Simulation summary

At the ωB97X-D3(BJ) level, gaseous AlCl(SMe)⁻ (singlet, anion of: chloro(methanethiolato)aluminium) shows a Al-Cl distance of 2.271 Å, a Al-S distance of 2.304 Å and a Cl-Al-S angle of 95 degrees. At the ωB97X-D3(BJ) level, the product complex of the gas-phase ligand exchange ZnCl2 + AlH(CH3)2 → ZnHCl + Al(CH3)2Cl (singlet) shows a Al-Cl distance (bond that the reaction forms) of 2.30 Å and a Al-Cl Mayer bond order (bond that the reaction forms) of 0.58. According to ωB97X-D3(BJ), the reactant complex of the gas-phase silylation AlCl3 + SiHCl3 → Al(SiCl3)Cl2 + HCl (singlet) has a Al-Cl distance (bond that the reaction breaks) of 2.10 Å, a Al-Cl Mayer bond order (bond that the reaction breaks) of 1.16, a H-Si distance (bond that the reaction breaks) of 1.46 Å, a H-Si Mayer bond order (bond that the reaction breaks) of 0.94, a Al-Si distance (bond that the reaction forms) of 3.48 Å and a Al-Si Mayer bond order (bond that the reaction forms) of 0.03. According to ωB97X-D3(BJ), gaseous AlCl3(NH3)⁻ (doublet, anion of: amminetrichloroaluminium) has a Al-Cl distance (center to ligand) of 2.130 Å, a Al-N distance of 1.954 Å, a smallest Cl-Al-Cl angle of 112 degrees, a largest Cl-Al-Cl angle of 113 degrees and a Cl-Al-N angle of 106 degrees. At the PBE0-D3(BJ) level, gaseous [AlCl2(OtBu)]2 shows a Al-Cl distance (centre to ligand) of 2.102 Å, a Al-O distance (centre to ligand) of 1.815 Å, an intrinsic atomic orbital charge on the central Al of 1.11 e, a Bader charge on the central Al of 2.49 e and a distance between the two central atoms of 2.737 Å. At the ωB97X-D3(BJ) level, the ligand-exchange pathway from RuCl4 + AlH3 to RuHCl3 + AlH2Cl in the gas phase shows a Al-Cl distance (new bond in the second product) of 2.10 Å, a Al-Cl Mayer bond order (new bond in the second product) of 1.18 and a Hirshfeld charge on the Al in the second product of 0.52 e. At the ωB97X-D3(BJ) level, the post-reaction complex for the gas-phase ligand metathesis SiCl(CH3)3 + AlH3 → SiH(CH3)3 + AlH2Cl (singlet state) shows a Al-Cl distance (bond that the reaction forms) of 2.13 Å and a Al-Cl Mayer bond order (bond that the reaction forms) of 1.04. According to ωB97X-D3(BJ), the post-reaction complex for the gas-phase ligand metathesis Al(CH3)2Cl + Al(C2H5)3 → Al(C2H5)(CH3)2 + Al(C2H5)2Cl (singlet state) has a Al-Cl distance (bond that the reaction breaks) of 2.29 Å, a Al-Cl Mayer bond order (bond that the reaction breaks) of 0.61, a Al-C distance (bond that the reaction breaks) of 3.81 Å, a Al-C Mayer bond order (bond that the reaction breaks) of 0.00, a Al-C distance (bond that the reaction forms) of 1.95 Å and a Al-C Mayer bond order (bond that the reaction forms) of 1.08. At the PBE0-D3(BJ) level, gaseous [AlCl2(NEtMe)]2 shows a Al-Cl distance (centre to ligand) of 2.109 Å, a shortest Al-N distance (centre to ligand) of 1.941 Å, a longest Al-N distance (centre to ligand) of 1.944 Å, an intrinsic atomic orbital charge on the central Al of 1.01 e, a Bader charge on the central Al of 2.44 e and a distance between the two central atoms of 2.722 Å. According to PBE0-D3(BJ), gaseous AlCl2(NSi2H6) (NSi2H6: disilylamido) has a Al-Cl distance (centre to ligand) of 2.080 Å, a Al-N distance (centre to ligand) of 1.767 Å, an intrinsic atomic orbital charge on the central Al of 1.10 e and a Bader charge on the central Al of 2.42 e. At the ωB97X-D3(BJ) level, the gas-phase ligand exchange GeCl4 + AlH3 → GeHCl3 + AlH2Cl shows a Al-Cl distance (new bond in the second product) of 2.10 Å, a Al-Cl Mayer bond order (new bond in the second product) of 1.18 and a Hirshfeld charge on the Al in the second product of 0.52 e. According to ωB97X-D3(BJ), the product complex of the gas-phase ligand exchange MoCp2Cl2 + AlH3 → MoHCp2Cl + AlH2Cl (singlet state) has a Al-Cl distance (bond that the reaction forms) of 2.16 Å and a Al-Cl Mayer bond order (bond that the reaction forms) of 0.96. At the ωB97X-D3(BJ) level, the post-reaction complex for the gas-phase ligand metathesis MoO2Cl2 + AlH(CH3)2 → MoH(O)2Cl + Al(CH3)2Cl (singlet state) shows a Al-Cl distance (bond that the reaction forms) of 2.36 Å and a Al-Cl Mayer bond order (bond that the reaction forms) of 0.45. At the ωB97X-D3(BJ) level, gaseous AlCl(NiPr2) (name: chloro(diisopropylamido)aluminium) shows a Al-Cl distance of 2.123 Å, a Al-N distance of 1.780 Å and a Cl-Al-N angle of 121 degrees. At the ωB97X-D3(BJ) level, the pre-reactive complex in the gas-phase reaction of Al(CH3)2Cl with (CH3)2NNH2 forming Al(CH3N(CH3)NH)(CH3)2 and HCl (singlet state) shows a Al-Cl distance (bond that the reaction breaks) of 2.18 Å, a Al-Cl Mayer bond order (bond that the reaction breaks) of 0.95, a H-N distance (bond that the reaction breaks) of 1.02 Å, a H-N Mayer bond order (bond that the reaction breaks) of 0.97, a Al-N distance (bond that the reaction forms) of 2.06 Å and a Al-N Mayer bond order (bond that the reaction forms) of 0.52. According to PBE0-D3(BJ), gaseous AlCl3(NHMe2) has a Al-Cl distance (centre to ligand) of 2.116 Å, a Al-N distance (centre to ligand) of 1.992 Å, an intrinsic atomic orbital charge on the central Al of 0.97 e and a Bader charge on the central Al of 2.44 e.